an out-of-plane pair of neighboring O_Te substitutions in unsupported monolayer 2H-MoTe2 was studied in DFT-HSE06 (remark: not checked against measurements), where its pairing energy for neutral defects (positive if bound) equals 0.44 eV.

Within DFT-HSE06, Ni on Pt's site beside a vacancy of Se in free-standing monolayer 1T-PtSe2 (remark: depends on the cell's size; not checked against measurements) is found to have a pairing energy for neutral defects (positive if bound) of 0.61 eV.

Within DFT-HSE06, substitutional Te on the Se sublattice next to an adjacent V_Se in the same Se sublayer of unsupported monolayer 2H-WSe2 (remark: not checked against measurements) is found to have a pairing energy for neutral defects (positive if bound) of 0.04 eV.

Within RPBE, the point defect Al_i in PdAl in P2_13 (remark: not checked against measurements; its lowest form is Al on Pd's site plus Pd interstitial) is found to have a pairing energy for Al on Pd's site and Pd interstitial (positive if bound) of 1.13 eV.

substitutional Se on the S sublattice next to an adjacent V_S in the same S sublayer of unsupported monolayer 2H-WS2 was studied in r²SCAN+rVV10 (remark: not checked against measurements), where its pairing energy for neutral defects (positive if bound) equals 0.02 eV.

Sn on B's site beside O on N's site in free-standing monolayer h-BN was studied in rev-vdW-DF2 (remark: depends on the cell's size; not checked against measurements), where its pairing energy for neutral defects (positive if bound) equals 5.11 eV.

Within DFT-HSE06, C on Se's site beside a vacancy of Se in the same plane in free-standing monolayer 2H-MoSe2 (remark: not checked against measurements) is found to have a pairing energy for neutral defects (positive if bound) of -0.03 eV.